Computed values

We ran PBEsol on OsMoBaP2 (space group I-4m2) and found that its ωln is 15.2 meV, its clean-limit London penetration depth is 66 nm, its clean-limit coherence length is 161 nm, its spread of SC gap Δ(k) over the FS is 36 % and its λ⟨ω²⟩ is 331 meV².
We ran PBEsol on PdBa (space group Cmcm) and found that its ωln is 7.5 meV and its λ⟨ω²⟩ is 7 meV².
We ran PBEsol on PtPdSi (space group I-4m2) and found that its ωln is 14.3 meV and its λ⟨ω²⟩ is 116 meV².
We ran PBEsol on ZrSiS (space group R-3m) and found that its ωln is 19.7 meV, its clean-limit London penetration depth is 71 nm, its clean-limit coherence length is 1303 nm and its λ⟨ω²⟩ is 291 meV².
We ran PBEsol on Hg2Rh (space group I4/mmm) and found that its ωln is 6.4 meV, its λ⟨ω²⟩ is 23 meV² and its Bc(0 K) is 0 mT.
When ZrOsSb (space group F-43m) is calculated with PBEsol, the ωln is 14.7 meV, the clean-limit London penetration depth is 62 nm, the clean-limit coherence length is 46 nm, the spread of SC gap Δ(k) over the FS is 30 % and the λ⟨ω²⟩ is 211 meV².
We ran PBEsol on Na2Ra (space group P63/mmc) and found that its ωln is 5.8 meV and its λ⟨ω²⟩ is 12 meV².
When rock-salt InSe (space group Fm-3m) is calculated with PBEsol, the ωln is 8.8 meV, the clean-limit London penetration depth is 43 nm, the clean-limit coherence length is 67 nm, the spread of SC gap Δ(k) over the FS is 22 % and the λ⟨ω²⟩ is 123 meV².
When Zr2NaSe3 (space group P-6m2) is calculated with PBEsol, the ωln is 15.3 meV, the clean-limit London penetration depth is 102 nm, the clean-limit coherence length is 260 nm and the λ⟨ω²⟩ is 159 meV².
We ran PBEsol on NiCoSi4 (space group P4/mmm) and found that its ωln is 28.0 meV and its λ⟨ω²⟩ is 271 meV².
When ZnBeZr (space group P63mc) is calculated with PBEsol, the ωln is 19.9 meV and the λ⟨ω²⟩ is 197 meV².
When Tc3Re (space group Pm-3m) is calculated with PBEsol, the ωln is 17.3 meV, the clean-limit London penetration depth is 29 nm, the clean-limit coherence length is 28 nm, the spread of SC gap Δ(k) over the FS is 45 % and the λ⟨ω²⟩ is 383 meV².
When RhNb (space group P4/mmm) is calculated with PBEsol, the ωln is 13.4 meV, the clean-limit London penetration depth is 34 nm, the clean-limit coherence length is 91 nm, the spread of SC gap Δ(k) over the FS is 58 % and the λ⟨ω²⟩ is 207 meV².
When Co2CeB2C (space group I4/mmm) is calculated with PBEsol, the ωln is 24.0 meV and the λ⟨ω²⟩ is 346 meV².
We ran PBEsol on Ag2PdH2 (space group P-3m1) and found that its ωln is 36.4 meV, its clean-limit London penetration depth is 34 nm, its clean-limit coherence length is 797 nm, its spread of SC gap Δ(k) over the FS is 83 % and its λ⟨ω²⟩ is 2133 meV².
We ran PBEsol on WC-type MoC and found that its ωln is 45.6 meV and its λ⟨ω²⟩ is 554 meV².
We ran PBEsol on LaTh2 (space group Immm) and found that its ωln is 8.4 meV, its clean-limit London penetration depth is 41 nm, its clean-limit coherence length is 88 nm, its spread of SC gap Δ(k) over the FS is 23 % and its λ⟨ω²⟩ is 74 meV².
We ran PBEsol on Au5Ag (space group P4/mmm) and found that its ωln is 9.5 meV and its λ⟨ω²⟩ is 20 meV².
When PdSrN (space group P42/mmc) is calculated with PBEsol, the ωln is 23.7 meV and the λ⟨ω²⟩ is 153 meV².
When BaPtSb (space group P63/mmc) is calculated with PBEsol, the ωln is 7.4 meV, the clean-limit London penetration depth is 63 nm, the clean-limit coherence length is 85 nm, the spread of SC gap Δ(k) over the FS is 53 % and the λ⟨ω²⟩ is 71 meV².
We ran PBEsol on NaAcRh4 (space group F-43m) and found that its ωln is 7.4 meV, its clean-limit London penetration depth is 96 nm, its clean-limit coherence length is 3 nm, its spread of SC gap Δ(k) over the FS is 14 % and its λ⟨ω²⟩ is 261 meV².
When Nb2LiSe4 (space group R-3m) is calculated with PBEsol, the ωln is 16.3 meV, the clean-limit London penetration depth is 101 nm, the clean-limit coherence length is 98 nm, the spread of SC gap Δ(k) over the FS is 53 % and the λ⟨ω²⟩ is 238 meV².
When AuSrGe3 (space group I4mm) is calculated with PBEsol, the ωln is 10.7 meV, the clean-limit London penetration depth is 48 nm, the clean-limit coherence length is 1155 nm and the λ⟨ω²⟩ is 104 meV².
When InPb2Te3 (space group P-3m1) is calculated with PBEsol, the ωln is 6.8 meV, the clean-limit London penetration depth is 78 nm, the clean-limit coherence length is 82 nm, the spread of SC gap Δ(k) over the FS is 11 % and the λ⟨ω²⟩ is 61 meV².